First-principles data

Formula; Space group; Functional; Result
CaPdSi; Imm2; DFT (r2SCAN); "Pd 4d orbital occupancy per atom 9.5; centre of gravity of the occupied Pd 4d states with respect to the Fermi energy -3.22 eV; Si 3p orbital occupancy per atom 3.3; centre of gravity of the occupied Si 3p states with respect to the Fermi energy -2.69 eV"
K₂TlUSe₄; P2/m; r2SCAN+rVV10; "K 3p orbital occupancy per atom 6.0; centroid of the occupied K 3p PDOS (E_VBM = 0) -13.82 eV; Tl 6s orbital occupancy per atom 1.9; centroid of the occupied Tl 6s PDOS (E_VBM = 0) -4.01 eV; Tl 6p orbital occupancy per atom 1.1; U 6d orbital occupancy per atom 2.6"
BiAlSbO6; P-31c; DFT (r2SCAN); "Sb 5s orbital occupancy per atom 0.7; centre of gravity of the occupied Sb 5s states with respect to the Fermi energy -8.47 eV; Sb 5p orbital occupancy per atom 1.1; centre of gravity of the occupied Sb 5p states with respect to the Fermi energy -5.22 eV; O 2p orbital occupancy per atom 5.0; centre of gravity of the occupied O 2p states with respect to the Fermi energy -3.25 eV"
LaRhSn; Pnma; DFT (r2SCAN); "La 5d orbital occupancy per atom 2.2; centre of gravity of the occupied La 5d states with respect to the Fermi energy -2.52 eV; La 4f orbital occupancy per atom 0.2; centre of gravity of the occupied La 4f states with respect to the Fermi energy -1.93 eV; Rh 4d orbital occupancy per atom 8.4; centre of gravity of the occupied Rh 4d states with respect to the Fermi energy -2.51 eV"